DFT results

compound	space group	functional	mean electron effective mass [m_e]
Mn$_{2}$AsO$_{5}$H	Pnnm, No. 58	r2SCAN+U	0.46
NaAc2TaS6	R-3	r2SCAN+rVV10	1.00
CuSr$_{2}$F$_{7}$	C2/c, No. 15	r2SCAN	4.20
Cd$_{3}$HgSe$_{4}$	Pmn2$_{1}$, No. 31	r2SCAN+rVV10	0.08
HoB$_{12}$H$_{12}$	C2/c, No. 15	r2SCAN	1.70
PuBaK$_{2}$O$_{4}$	P2/m, No. 10	r2SCAN	2.10
AuLaBaSeS$_{2}$	Cmcm, No. 63	r2SCAN+rVV10	1.00
GaInF$_{4}$	C2/c, No. 15	r2SCAN	0.69
C$_{10}$H$_{4}$I$_{2}$O$_{3}$	P-1, No. 2	r2SCAN+rVV10	2.70
Cd$_{2}$BiNa$_{3}$O$_{6}$	C2/m, No. 12	r2SCAN	0.35
Cs4BeH6	Cm	r2SCAN+rVV10	1.40
Rb3CaMn2F9	P-3m1	r2SCAN+U	0.51
NpPr$_{3}$K$_{4}$S$_{8}$	R-3m, No. 166	r2SCAN+rVV10	0.59
YUCl6	R-3	r2SCAN+U	4.10
LaK$_{2}$SbTe$_{4}$	P2/m, No. 10	r2SCAN+rVV10	0.28
In2TiF6	C2/m	r2SCAN+U+rVV10	3.40
BaGeAs$_{2}$	C2/c, No. 15	r2SCAN+rVV10	0.42
MnPuI6	P-31m	r2SCAN+U+rVV10	17.00
MnSrBaTe$_{3}$	Cmcm, No. 63	r2SCAN+rVV10	0.54
InGa4Te7	Pmn21	r2SCAN+rVV10	2.20
cubic CdO$_{2}$	Pa-3, No. 205	r2SCAN	2.50
PaCu$_{2}$Rb$_{2}$Te$_{4}$	C2/m, No. 12	r2SCAN+rVV10	1.20
ScPtBiO$_{6}$	P4$_{2}$nm, No. 102	r2SCAN	0.51
RbAgThSe3	Cmcm	r2SCAN+rVV10	1.10